rVV10 predicts that Bi_Sb (6-fold site) in kagome metal potassium vanadium antimonide (1 in every 15 substituted) (remark: doubtful: it includes the strain energy of another functional's geometry) has a substitution energy of 0.64 eV. PBEsol predicts that Cd substituting for In in Mg8Ag2In [Imm2] (1 in 4) has a substitution energy of -0.01 eV. r2SCAN+D3(BJ)-ATM predicts that Ir_Cu in stannite Cu₂ZnGeTe₄ (1 in every 8 substituted) has a substitution energy of 1.67 eV. PBEsol predicts that La_Sr in SrMgH₄ [Cmc2₁, #36] (1 in every 8 substituted) has a substitution energy of 0.36 eV. PET-OMat-S (machine-learned potential) predicts that Co_Al in Sc₆Al₂CN [I4/mmm, #139] (1 in every 6 substituted) has a substitution energy of 2.23 eV. r2SCAN gives P_Se in MgCd₃Se₄ [P4̄3m, #215] (1 in every 16 substituted) a substitution energy of 2.62 eV. HSE06 predicts that Al_Ni in wolframite nickel tungstate (1 in every 4 substituted) (remark: not the ground state; doubtful: it includes the strain energy of another functional's geometry) has a substitution energy of -2.26 eV. MACE-MPA-0 (machine-learned potential) gives N_C (next to 3 Si and 1 Ti) in NbTi₂Si₂C₅ [P3m1, #156] (1 in every 15 substituted) a substitution energy of -1.84 eV.